Calculated properties

tetragonal Ti₂Rh (I4/mmm), (001) biaxial strain, ε = -1.2%; PET-OMAD-S (machine-learned potential); lowest optical phonon at the zone centre (negative if imaginary): 184.1 cm⁻¹
tetragonal Li₂Bi₂O₂SSe (P4mm); HISS+SOC; theoretical band gap: 2.16 eV
HgPb2Cl4 (C2/m); r2SCAN; lowest optical phonon at the zone centre (negative if imaginary): 13.57 cm⁻¹
hexagonal ordered RbGaSi₀.₅Ge₀.₅ (P-6m2), ε_biax = +3% in the (0001) plane, all other strains zero; LDA; lowest optical phonon at the zone centre (negative if imaginary): 42.45 cm⁻¹
cubic NaCa₄B₃N₆ (Im-3m); r2SCAN; electron effective mass: 0.41 m_e
Ca2La2Al3GaSi4 (Cm); PBEsol; bulk modulus: 68 GPa
orthorhombic Ta₂VB₄ (Immm); SOGGA; density of states within about 0.2 eV of the Fermi level: 0.353 states/eV per atom
tetragonal BeS (P4₂/mnm), (001) biaxial strain, ε = +1.5%; r2SCAN; energy relative to the unstrained cell: 3.557 meV/atom; mean in-plane stress, positive in tension: 2.580 GPa
monoclinic Ag₂SCl₆ (C2/m); r2SCAN (remark: without LO-TO splitting); highest zone-center phonon: 301 cm-1
cubic La₃CoSn (Pm-3m), (111) biaxial strain, ε = -1.6%; HISS+SOC; density of states within about 0.2 eV of the Fermi level: 0.571 states/eV per atom; energy relative to the unstrained cell: 5.658 meV/atom; mean in-plane stress, positive in tension: -1.976 GPa
tetragonal Mn₂FeAl (P4/mmm); RPA@PBEsol (remark: doubtful: it includes the strain energy of another functional's geometry); formation energy: -0.07 eV/atom
monoclinic In₈SnPb (C2/m); r2SCAN; shortest distance from Sn to its first shell of neighbours: 3.279 Å; longest distance from Sn to its first shell of neighbours: 3.849 Å